According to PBEsol, CoNi$_2$Si (Fm$\bar{3}$m) has an average volume per atom of 10.5 Å³/atom.
At the r²SCAN+rVV10 level, ordered WSnSe$_{3.5}$Te$_{0.5}$ (P3m1) shows a density of electronic states g(E) within roughly 0.4 eV on either side of the Fermi level of 0.231 states/eV per atom.
At the PBEsol level, ordered CuCl$_{0.8}$Br$_{0.2}$ (I4/mmm) (remark: doubtful: the gap is so narrow that the bands may be inverted) shows a conduction-band effective mass of 0.24 mₑ.
At the PBE level, ZrSi$_2$O$_6$ (C222) (under +3% shear between [001] and [100]) (remark: doubtful) shows a direction-averaged hole mass m$_h$ (harmonic mean) of 3.106 mₑ.
According to HSE03, a sheet of PbMnCl2I2 has a theoretical E$_g$ of 3.45 eV.
According to PBEsol, W$_2$MoO$_9$ (Cmmm) (+1.2% strain applied along the [010] axis) has a d$_{max}$ from W to its first coordination shell of 1.919 Å and a mean transverse strain ε$_{trans}$ of -0.152 %.
At the PBE level, Hf9V4As (P63/mmc) shows a unit cell dimension a of 8.554 Å and a c of 8.625 Å.
According to PBE+U, BaTbCr$_2$O$_6$ (P$\bar{1}$) has a unit cell dimension a of 5.546 Å, a b lattice parameter of 5.571 Å and a c of 7.796 Å.
At the PBEsol level, Na$_2$PdC$_2$ (P$\bar{3}$m1) ((0001) in-plane biaxial strain of +2%) shows a strain along the (0001) plane normal of -0.166 %.
At the HSE06 level, an atomically thin sheet of GeBi$_2$Te$_4$ (in-plane ε$_{xx}$ = ε$_{yy}$ = +1%) (remark: doubtful) shows an electron affinity (EA) of 4.40 eV.
At the PBEsol level, CaSnTi2O6 (Pmm2) (remark: doubtful) shows a conduction-band effective mass of 1.05 mₑ.
According to PBE, CoNiSn2 (P-3m1) (remark: without LO-TO splitting) has an ω$_{max}$(Γ) of 217 1/cm.
According to PBE, Cu$_2$MnGaSe$_4$ (I$\bar{4}$) has a unit cell dimension a of 5.631 Å, a c of 11.37 Å, a mass density of 5.227 g/cm³, an average distance from each atom to its closest neighbor of 2.435 Å, a distance from copper to the closest atom in its first coordination shell of 2.423 Å and a d$_{max}$ from Cu to its first coordination shell of 2.426 Å.
According to PBE+U, Eu$_3$CoTa$_2$O$_9$ (P$\bar{3}$m1) has a largest atomic spin magnetic moment of 6.730 μB.
At the r2SCAN level, ordered Sn$_{0.25}$Ge$_{0.75}$ (P6$_3$mc) (-1.5% strain applied along the [0001] axis) shows a density of electronic states g(E) within roughly 0.2 eV on either side of the Fermi level of 0.034 states/eV per atom, an E$_{strain}$ of 2.623 meV atom⁻¹ and a tension-positive uniaxial stress of -1.988 GPa.
At the PW91 level, TaW$_2$O$_8$ (Cmmm) shows a formation energy from the elements of -2.37 eV atom⁻¹.
At the WC level, ZrTaC (P3m1) shows an average volume per atom of 15.0 Å³/atom.
At the PET-MAD-S 1.6 (machine-learned potential) level, MoW$_2$Se$_9$ (Cmmm) shows a lowest optical-branch frequency at the BZ center (negative for an imaginary mode) of -76.57 1/cm.
According to GW (G0W0@PBE), MgZn$_2$SSe$_2$ (P3m1) (cell parameters taken from CdZn$_2$SSe$_2$) has a theoretical E$_g$ of 2.53 eV.
At the SCAN level, MnCoSi (P6$_3$/mmc) shows a magnetization M of 1.12 μ_B/atom.
According to PBEsol, TiTaVN$_3$ (Imm2) has a density of electronic states g(E) within roughly 0.2 eV on either side of the Fermi level of 0.562 states/eV per atom.
According to PBEsol, ordered Ga$_{0.5}$Al$_{0.5}$N (P4/mmm) has a C33 of 396.2 GPa and a C44 of 254.0 GPa.
According to PBE, an atomically thin sheet of Ge$_2$NBr has a valence band maximum below the vacuum level of 4.85 eV.
According to PET-OMat-S (machine-learned potential), Mn3S2Se (I-4m2) (remark: not the ground state) has a bulk modulus K of 51 GPa.